Simulation summary

Task: estimate the PBE result for KMoIn2F6 [Fm-3m].
Answer: E_f -2.10 eV/atom

Task: estimate the PBE+D3(BJ) result for 2H-WSSe.
Answer: a-axis lattice constant 3.216 angstrom, unit-cell parameter c 12.43 angstrom, mass per unit volume 8.795 g/cm³ and ⟨dNN⟩ 2.452 angstrom

Q: What does rSCAN give for ordered Ge0.5Si1.5C3 [Cm, no. 8] (+2% equibiaxial strain in (001))?
A: The calculated energy band gap is 0.00 eV.

Q: What does PBE give for Al5GaSb6 [P31m]?
A: The bulk elastic modulus is 49 GPa.

Task: estimate the PBEsol result for Zn4Ga2O7 [P63/mmc].
Answer: a-axis lattice constant 3.200 angstrom, unit-cell parameter c 32.94 angstrom, mass per unit volume 5.833 g/cm³, ⟨dNN⟩ 1.957 angstrom, shortest bond length from Ga to its first coordination sphere 1.847 angstrom and distance from gallium to the furthest atom in its first coordination sphere 2.076 angstrom

Q: What does AM05 give for NbZr2HfO8 [P-4m2, no. 115] (remark: doubtful)?
A: The electronic density of states near the Fermi level (within about 0.4 eV) is 0.252 states/eV per atom.

Q: What does PBEsol give for Al3In2NP4 [Cm, no. 8] (+2% equibiaxial strain in (010)) (remark: doubtful: the gap is so narrow that the bands may be inverted)?
A: The conduction-band effective mass is 0.12 mₑ.

Task: estimate the Stillinger-Weber (force field) result for ordered Hg0.5Cd0.5Te [R3m, no. 160].
Answer: polycrystalline shear modulus in the Voigt-Reuss-Hill approximation 17.08 GPa, Young's modulus (Voigt–Reuss–Hill average) 45.17 GPa, c11 67.39 GPa, c12 31.20 GPa, c13 28.83 GPa and c33 69.61 GPa